First-principles data

We ran SevenNet-l3i5 (machine-learned potential) on a (010)-oriented surface of ordered Hf0.5Ti0.5O2 (No. 11) (7.3 Å film) and found that its γ_surf is 0.60 J m-2. When La3In4Ga (No. 140) is calculated with PET-OMAD-S (machine-learned potential), the volume per atom is 27.4 Å³ per atom. When a (010)-oriented surface of ordered AlP0.75As0.25 (No. 8) (3.9 Å film) is calculated with DFT-PBEsol, the γ_surf is 0.76 J m-2. When AgCrS2 (No. 160) is calculated with DFT-PBE, the magnetization M is 0.75 μB/atom. We ran PET-OMat-S (machine-learned potential) on LaCu2Ni3 (No. 191) and found that its formation energy per atom is -0.26 eV/atom. As measured, LaCu2Ni3 (P6/mmm) has a formation enthalpy of -128.3 kJ/mol (298 K). We ran DFT-r2SCAN on delta3-MoN and found that its DOS within ~0.4 eV of E_F is 0.363 states/eV per atom. When a 2D sheet of W3S5Se (No. 8) (1 layer) is calculated with DFT-PBE, the conduction-band effective mass is 0.31 mₑ. When CaAl2Ga2O7 (P-1) is calculated with DFT-PBE, the v_t (polycrystal) is 3.377 km s⁻¹ and the Θ_D (elastic) is 475.0 K. When In4Ga2Al2SbAs7 (Amm2) is calculated with DFT-PBEsol, the As–neighbour distance averaged over the 4 closest atoms is 2.555 Å. We ran SevenNet-l3i5 (machine-learned potential) on Al6VGaO12 (No. 146) and found that its modulus of rigidity (Hill average) is 111.6 GPa, its modulus of elasticity (Hill average) is 287.6 GPa, its highest phonon frequency at q = 0 for the cell used in the calculation is 744.2 1/cm, its ΔE_mix vs. R-3 Al3GaO6 and R-3 Al3VO6 is 6.316 meV/atom, its Poisson's ratio ν_H in the Hill approximation is 0.288 and its v_L (polycrystal) is 9.351 km s⁻¹. We ran DFT-PBEsol on the neutral Zn vacancy (site 2 of 4) in ordered ZnS0.75Se0.25 (No. 156) (32-atom cell) and found that its net spin magnetization integrated over the cell is 0.001 μB and its highest spin moment of any atom is 0.000 μB. We ran PBE0 on a Sb substitutional on Se in ordered CdSe0.5Te0.5 (No. 115) (12.5% Sb) (remark: doubtful: the k-mesh, or the interpolation on it, may be too coarse) and found that its computed largest gap near E_F is 1.155 eV, its computed E_LUMO − E_HOMO is 1.155 eV, its net spin magnetization integrated over the cell is 1 μB and its highest spin moment of any atom is 0.242 μB. We ran DFT-r2SCAN on Hg2ZnTe3 (C2) and found that its lattice parameter along the a axis is 7.397 Å, its unit cell dimension b is 4.868 Å and its lattice parameter c is 10.33 Å. We ran PBEsol0 on Na4SiGeS6 (Cm) and found that its computed VBM–CBM gap is 4.07 eV. When a (11-20)-oriented surface of NbWCN (No. 156) (7.3 Å film) is calculated with PET-OMat-S (machine-learned potential), the γ_surf is 3.01 J m-2. When ordered Sb2Se1.5Te1.5 (No. 12) is calculated with DFT-PBEsol, the shortest nearest-neighbor distance is 2.762 Å.